Calculated properties

Q: What does r²SCAN+rVV10 on rescaled rev-vdW-DF2 geometries give for Zr in place of one Nb atom 3.3 Å below the Si-terminated NbSi2(10-12) surface (remark: the same calculation in rev-vdW-DF2 missed its lab check on pure metals)?
A: The ΔE_sub (Zr from Zr(s), Nb to Nb(s)) is 0.02 eV and the E_segr from a like site at 4.1 Å depth to this site (negative if exothermic) is -0.25 eV.

Q: What does rev-vdW-DF2//r²SCAN+rVV10 give for the reaction O-SbCl2* + Te(SiMe3)2 → O-SbCl(Te(SiMe3))* + SiMe3Cl (ligand swap with a co-reactant; following O-H* + SbCl3 → O-SbCl2* + HCl; the grafted Sb is bonded to one O of the surface) on α-cristobalite SiO2(101) with 4.9 Q3 silanols (single Si-OH) per nm² (1.63 nm² cell) (remark: not checked against measurements)?
A: The activation energy from the adsorbed state is 0.82 eV, the ΔE‡ measured from the infinitely separated reactants is -0.12 eV, the reverse barrier height with respect to the products in their adsorbed state is 1.00 eV and the overall kinetic barrier for reaction and desorption (largest cumulative climb between any state and a later one) is 0.82 eV.

Task: estimate the LAK with a full core hole on r²SCAN geometries result for an O atom (neighbours Ga at 1.81 Å (which has 4 O), Ga at 1.89 Å (5 O), Ga at 1.94 Å (5 O)) in non-crystalline Ga2O3 (defect-free, quenched sample 5, 1 eV broadening, energy scale calibrated to ZnO's measured peak) (remark: such values missed their lab check; a learned potential made the glass).
Answer: oxygen K-edge XAS onset (0.25 Mb cross-section threshold) 532.18 eV, centre of gravity of the oxygen K-edge X-ray absorption spectrum over 528–548 eV 539.20 eV, X-ray absorption peak energy E_p (O K edge, 1st of 4 peaks) 534.2 eV, energy of the 2nd of 4 peaks in the O K-edge XANES 537.3 eV, hν at O K-edge XAS peak 3 of 4 540.7 eV and E_peak (O K-edge XAS, peak 4 of 4) 546.9 eV

Task: estimate the r²SCAN on r²SCAN+rVV10 geometries result for the adsorbed product of the step MoCl5 → MoCl4* + Cl* on clean Au(111) (coverage 0.86 per nm²) (remark: the real surface's full reconstruction is left out; the product may have lower forms).
Answer: work function after adsorption 5.86 eV

Task: estimate the LAK on r²SCAN geometries result for an O atom (bonded to 3 In and 1 Zn; 3.00 Å from the defect) at an O vacancy with one H 3.4 Å away (charge -1; as H on metal; the missing O was bonded to 3 In and 1 Zn; the metals nearest to the vacant site are Zn at 1.6 Å, In at 1.9 Å, In at 1.9 Å, In at 2.8 Å and In at 3.4 Å) in amorphous ternary oxide containing indium and zinc in a mole ratio of 1 to 1 (remark: such values missed their lab check; a learned potential made the glass; it may ionize in a larger cell; metals trap two of the electrons, and in HSE06 such forms are almost never as stable as charge +1).
Answer: oxygen-17 quadrupolar coupling C_Q -1.16 MHz

Q: What does rev-vdW-DF2 give for AlH(CH3)2 adsorbed on Al/Ir-terminated IrAl(110) precovered with 3.9 Al per nm² (1.02 nm² cell) (remark: this method missed its lab check on clean surfaces; it may split as it lands)?
A: The E_ads (negative if bound) is -1.79 eV.

Q: What does PBEsol on HSE06 geometries give for an O vacancy with added N (charge +5; 0.9 Å into the amorphous InGaZnO4 from the interface; nearest its centre are N at 0.0 Å, O at 1.2 Å and O at 1.3 Å) in a stack of amorphous SiO2 on amorphous InGaZnO4 (remark: atoms' shifts narrowly missed their lab check; one small model of the interface; includes a wider rearrangement of the stack; an unsure alignment; atoms move off their sites)?
A: The defect-induced initial-state O 1s core-level shift for one atom 1.2 Å from the defect center is 2.59 eV, the defect-induced initial-state O 1s core-level shift for one atom 1.3 Å from the defect center is 2.38 eV, the defect-induced initial-state In 3d core-level shift for one atom 2.5 Å from the defect center is 0.96 eV, the defect-induced initial-state O 1s core-level shift for one atom 2.6 Å from the defect center is 0.76 eV, the defect-induced initial-state Zn 2p core-level shift for one atom 2.8 Å from the defect center is 0.69 eV and the defect-induced initial-state O 1s core-level shift for one atom 2.9 Å from the defect center is 0.16 eV.

Task: estimate the r²SCAN ΔSCF on r²SCAN+rVV10 geometries result for an N atom (bonded to 2 C and Zr) of intact adsorbed Zr(NMe2)4 on clean W(110) (coverage 0.88 per nm²) (remark: not checked against measurements; at best metastable, as a reacted form is lower).
Answer: initial-state part of the N 1s shift (relative to N bonded to 2 C and Zr in gaseous Zr(NMe2)4, after adding the adsorbate-free surface's work function) 1.82 eV

Task: estimate the r²SCAN result for a substitutional rhodium impurity in diamond (carbon) (charge -1) (remark: such values missed their lab check; the ground state's spin is unsure; one k-point can split like atoms by about 0.3 eV).
Answer: initial-state C 1s BE shift vs. pristine bulk (one atom at 1.8 Å from the defect center, lower-valued of 2 distinct environments there) -2.98 eV, initial-state C 1s core-level shift (CLS, binding-energy scale) from pristine bulk for one atom in the shell 1.8 Å from the defect center, higher in value of the shell's 2 site classes -2.54 eV, initial-state C 1s core-level shift (CLS) in binding energy vs. pristine bulk, mean over 2 atoms 1.9 Å from the defect centre -1.64 eV, initial-state C 1s core-level binding energy shift relative to the pristine crystal, averaged over 2 atoms at 2.4 Å from the defect center (lower value of 2 inequivalent site types at that distance) -0.82 eV, average initial-state C 1s core-level shift (CLS, binding-energy scale) from pristine bulk for 2 atoms in the shell 2.4 Å from the defect center, higher in value of the shell's 2 environments -0.75 eV and initial-state C 1s BE shift vs. pristine bulk (one atom at 2.6 Å from the defect center, lower-valued of 2 distinct environments there) -1.14 eV

Q: What does r²SCAN+rVV10 give for m-phase HfO2 (P21/c) containing silicon at 6.25% and titanium at 6.25% of all cations (stress-free, one quasi-random Hf28Si2Ti2O64 cell) (remark: a more distorted form of the stress-free monoclinic phase is lower)?
A: The Q_Bader(Si), mean is 3.29 e, the Q_Bader(Hf), mean is 2.72 e, the Q_Bader(Ti), mean is 2.36 e and the Q_Bader(O), mean is -1.37 e.

Task: estimate the r²SCAN result for an O atom (bonded to 3 Ga; 3.17 Å from the defect) at an O vacancy (charge 0; the missing O was bonded to 3 In and 1 Ga; nearest metals Ga at 1.5 Å, In at 2.0 Å, In at 2.4 Å, In at 2.5 Å and Ga at 3.5 Å) in amorphous ternary oxide containing indium and gallium in a mole ratio of 1 to 1 (remark: such values missed their lab check; a learned potential made the glass).
Answer: oxygen-17 quadrupolar coupling C_Q 3.98 MHz and electric field gradient asymmetry parameter 0.65

Q: What does HSE06 at r²SCAN's lattice give for the complex formed by aluminum incorporated on the yttrium sublattice and nitrogen incorporated on the oxygen sublattice in cubic yttrium oxide (charge +2, C1 symmetry)?
A: The N-O bond distance at the defect site is 1.389 angstrom and the average distance between the defect Al atom and 3 neighboring O atoms is 1.804 angstrom.

Q: What does HISS give for O-vacancy defect in amorphous SnO2 (remark: a learned potential made the glass; not checked against measurements; some of its traps are shallow in r2SCAN, and may ionise in a larger cell; at some sites another trap is over 1 eV lower)?
A: The standard deviation of the ε(+2/0) transition level across defect sites is 0.65 eV, the standard deviation of the (+2/0) charge transition level over sites, after any downhill hop in each charge state is 0.59 eV and the standard deviation over sites of the +2/0 transition level, both charges at one site is 0.60 eV.

Q: What does GGA-PBEsol give for a 4-atom Pd cluster on CH3-terminated Si(111), with one CH3 per top-layer Si atom (lowest form found, unreacted with the surface) (remark: the same calculation in r2SCAN+rVV10 missed its lab check; may include a change of the surface itself; an atom lies within the surface; the lowest form lies wholly beneath the top layer; includes a change of depth between the clusters; rests on an intact structure that is metastable against reacting with the surface; the flat form isn't level)?
A: The detachment energy of one atom to an isolated adatom is 6.34 eV.

Q: What does HISS give for Zn on Al's site near the interface of amorphous Al2O3 on amorphous InGaZnO4 (0.9 Å into the amorphous Al2O3 from interface 1, at a site bonded to 4 O, Fermi level at the VBM of amorphous InGaZnO4, against hcp Zn and fcc Al) (remark: one site in one model; includes a wider rearrangement of the stack; not converged with the cell's size; a hybrid's energy for a metal is a doubtful reference; not checked against measurements)?
A: The formation energy (q = +1) is 4.42 eV and the formation energy (q = 0) is 6.41 eV.

Q: What does r²SCAN give for an O atom (bonded to 2 In and 2 Ga; 3.89 Å from the defect) at interstitial H (charge -1; as H on metal; nearest metals In at 1.9 Å, In at 2.0 Å, Ga at 3.2 Å, Ga at 3.2 Å and In at 3.5 Å) in amorphous In-Ga oxide (In:Ga = 1:2) (remark: not checked against measurements; a learned potential made the glass; usually not the lowest form at this charge; includes a lasting rearrangement of the glass; without the cell's charged background, about 0.2 eV higher per unit of positive charge; with the core hole its sign may differ)?
A: The initial-state O 1s core-level binding energy shift relative to the O average in the defect-free film is 0.31 eV and the initial-state O 1s core-level shift (CLS) from the same atom's binding energy in the pristine structure is -0.03 eV.

Q: What does r²SCAN + T-matrix and Boltzmann transport give for the oxygen monovacancy (V_O) in rutile germanium dioxide in P42/mnm (neutral, averaged over directions) (remark: this method missed its lab check; a lower structure may have been missed; this charge state may not be the stable one)?
A: The lattice thermal conductivity at room temperature for a defect concentration of 1 × 10¹⁷ cm⁻³ is 53.5 W/(m K), the lattice thermal conductivity at room temperature for a defect concentration of 1 × 10¹⁸ cm⁻³ is 53.2 W/(m K), the κ_L at room temperature with 1 × 10¹⁹ defects/cm³ is 50.3 W/(m K), the κ_ph (T = 300 K, N_def = 1 × 10²⁰ cm⁻³) is 37.0 W/(m K) and the κ_L at room temperature with 1 × 10²¹ defects/cm³ is 16.6 W/(m K).

Task: estimate the HSE result for an O vacancy with added 2 F near the interface of SiO2 on Si0.75Ge0.25(001) strained to Si (1.8 Å into the amorphous SiO2 from interface 1) (remark: one site in one model; its depth differs with its charge; not checked against measurements).
Answer: defect passivation energy with a reservoir of F2 molecules and a mid-gap Fermi level in Si0.75Ge0.25 (negative for an exothermic reaction) -8.82 eV and passivation reaction energy (negative if exothermic) from 2 HF, releasing H2 (Fermi level at mid-gap of Si0.75Ge0.25) -3.01 eV

Task: estimate the r²SCAN-D4//ωB97X-D3(BJ) result for the gas-phase dissociative ionization e⁻ + MgCp(tBu) → MgCp⁺ + tBu + 2 e⁻ (remark: not checked against measurements).
Answer: 0 K thermochemical limit for the reaction 8.37 eV

Q: What does r²SCAN give for the complex formed by a substitutional aluminum impurity and the lithium interstitial in Ge (germanium) (at the measured lattice, charge 0) (remark: such values missed their lab check; one k-point can split like atoms by about 0.3 eV)?
A: The initial-state Ge 2p core-level shift (CLS) in binding energy vs. pristine bulk, mean over 3 atoms 2.3 Å from the defect centre is -0.34 eV, the initial-state Ge 2p core-level shift (CLS) in binding energy vs. pristine bulk, mean over 3 atoms 3.2 Å from the defect centre is 0.11 eV, the ΔE_B(Ge 2p) w.r.t. perfect bulk (initial-state approx., 1 atom, 3.7 Å from defect center) is -0.48 eV, the initial-state Ge 2p core-level shift (CLS) in binding energy vs. pristine bulk, mean over 3 atoms 3.8 Å from the defect centre is 0.13 eV, the ΔE_B(Ge 2p) w.r.t. perfect bulk (initial-state approx., 1 atom, 4.2 Å from defect center) is -0.04 eV and the initial-state Ge 2p core-level shift (CLS) in binding energy vs. pristine bulk, mean over 3 atoms 5.0 Å from the defect centre is -0.08 eV.

Q: What does PBE0-D3(BJ)/SMD//B3LYP-D4 give for Si–N bond cleavage in the silicon nitride cluster model Si(NH2)2(OH)-N(SiH3)2 by HF with HCl in aqueous solution (3 further explicit waters, etchant at 1 mol/L, its parts already together, associative path) (remark: this method missed its lab check; probably overstates the barrier, as another protonated group would leave first; ωB97M-V's Si-N barriers are far below those from measured etch rates)?
A: The overall free-energy barrier ΔG‡ (25 °C, largest climb from the reactants or any earlier minimum) is 53.5 kJ/mol and the log10 k (Eyring, per bond, k in s⁻¹, 25 °C, 1 M preassociated etchant) is 3.4.

Q: What does rev-vdW-DF2 give for the reaction CH3OH* → CH3O* + H* on Mo(321) precovered with 1.8 acac per nm² (1.67 nm² cell, acac: acetylacetonate) (remark: not checked against measurements; the layer has a lower arrangement that the search missed)?
A: The surface reaction energy ΔE, each adsorbate in its own cell is -1.88 eV.

Task: estimate the PBEsol ΔSCF on r²SCAN+rVV10 geometries result for a surface Cu atom (bonded to 9 Cu, and to Si of the adsorbate; level with the adsorbate-free surface's top heavy atom; one of 2 alike) beside the adsorbed product of the step SiH3(NiPr2) → SiH3* + NiPr2* on clean Cu(111) (coverage 1.14 per nm²) (remark: its lab check passed, but had no case like this; the product may have lower forms).
Answer: Cu 2p3/2 BE (vs. E_F, one-point calibration to experiment) 932.86 eV and Cu 2p3/2 binding energy shift relative to the substrate peak 0.05 eV

Task: estimate the RPBE//rev-vdW-DF2 result for dissociation of adsorbed cyclo[CH(O)CHCHCHCH] into cyclo[CCHCH(O)CHCH]* and H* on Ir(100).
Answer: activation energy from the adsorbed reactant 0.97 eV

Task: estimate the PBEsol ΔSCF on HSE06 geometries result for an In atom (bonded to 4 O at 2.14 to 2.44 Å and 1 Ga at 2.71 Å; 1.9 Å from the defect's centre; 0.3 Å into the amorphous In3GaZn2O8 from the interface) at an O vacancy (charge 0; 1.1 Å into the amorphous In3GaZn2O8 from the interface) in a stack of amorphous In3GaZn2O8 capped with amorphous Al2O3 (remark: atoms' shifts narrowly missed their lab check; one small model of the interface; includes a wider rearrangement of the stack; atoms move off their sites).
Answer: ΔE_B(In 3d) relative to the same atom in the defect-free system -0.33 eV, initial-state component of the In 3d CLS vs. the same atom in the defect-free cell 0.17 eV and contribution of final-state screening to the indium 3d XPS shift compared with the same atom without the defect -0.50 eV

Q: What does rev-vdW-DF2 give for the reaction Rh(C2H4)2(acac)* → Rh(C2H4)(acac)* + C2H4* on Rh(111) precovered with 15.9 Zn per nm² (1.57 nm² cell, acac: acetylacetonate) (remark: this method missed its lab check on clean surfaces' barriers; it binds differently on the clean surface; the clean surface's value is doubtful)?
A: The transition-state energy relative to that on the clean surface, both referenced to the gas phase is 1.98 eV.

Task: estimate the CCSD(T)//ωB97X-D3(BJ) result for the gas-phase dissociative ionization e⁻ + Y(NH2)(OEt)2 → Y(OEt)2 + NH2⁺ + 2 e⁻ (remark: not checked against measurements).
Answer: 0 K thermochemical limit for the reaction 15.16 eV

Q: What does r²SCAN give for a nitrogen interstitial in BN (boron nitride) in F-43m (charge +1, D2d symmetry, local vibrational mode: the only one, mainly a stretch of N-N)?
A: The KE(defect N)/KE(mode) is 0.49, the fraction of the mode's kinetic energy on one N atom 1.24 Å from the defect N atom is 0.49 and the displacement angle θ relative to ⟨100⟩ (defect N) is 1 °.

Q: What does optB88-vdW//rev-vdW-DF2 give for the reaction Al(CH3CH(CH2)CH3)3* → Al(CH3CH(CH2)CH3)2* + CH3CH(CH2)CH3* on Al-terminated RuAl(100) precovered with 1.2 chd per nm² (1.61 nm² cell, chd: 1,3-cyclohexadiene) (remark: the same calculation in rev-vdW-DF2 missed its lab check on clean surfaces' barriers; the path may rise further; any barrier to entering the layer is left out; only an estimate, as no saddle converged)?
A: The transition-state energy referenced to the vapour-phase reactant is -1.24 eV.

Q: What does GGA-PBEsol give for Zn solute substituting for Nb at the 71° mixed dislocation with Burgers vector 1/2⟨111⟩ in Nb (niobium) in Im-3m (Burgers vector 1/2⟨111⟩, line along ⟨111⟩, glide plane (110), one defect per 8.5 Å of line)?
A: The distance between Zn and its closest neighboring atom at the core is 2.58 angstrom, the Löwdin atomic charge of Zn at the dislocation core is 1.09 e, the separation between the most favourable binding site and the centre of the dislocation core is 1.5 angstrom and the Voronoi excess volume of its most favourable core site before segregation is -4.1 %.

Task: estimate the PBE0-D3(BJ)/SMD//B3LYP-D4 result for the splitting of the Nb–N bond of NbO(OH)2-NHNbO(OH)2 (a molecular model of the oxidised surface of niobium nitride) on reaction with HF in water (3 further explicit waters, etchant at 1 mol/L, a path on which the metal first binds the new group) (remark: this method missed its lab check; in ωB97M-V/SMD it lies below a neighboring minimum, so is no barrier from that side; includes the metal's uptake of water; the metal may hold too few waters; forms with a further bridge, which can be much lower, were left out).
Answer: G_rel of the 2nd TS (H transfer, 25 °C, reference: reactants at infinite separation) -40.8 kJ/mol

Task: estimate the HSE result for the complex formed by strontium incorporated on the hafnium sublattice and the lithium interstitial in monoclinic hafnium oxide in P21/c (net spin 1 μB at charge 0 and 0 μB at charge -1, in a metastable form at charge -1) (remark: one charge is never the lowest (negative U); such barriers missed their lab check, and real ones can be far lower).
Answer: height of the crossing point above the initial-state minimum in the configuration coordinate diagram, electron capture at q = 0 1.29 eV